crystal	case	functional	remark	log10 of the lowest-barrier hop's rate per second (charge -1, Cl moves to another place, at 100 °C)	log10 of the lowest-barrier hop's rate per second (charge -1, Cl moves to another place, at 250 °C)	log10 of the lowest-barrier hop's rate per second (charge -1, Cl moves to another place, at 400 °C)
interstitial Cl in amorphous InGaZnO4 of low density (5.53 g/cm³)	mean over sites	r²SCAN + transition-state theory	a learned potential made the glass; not checked against measurements; a lower hop is often missed; one hop doesn't show how mobile it is	0.5	4.1	6.2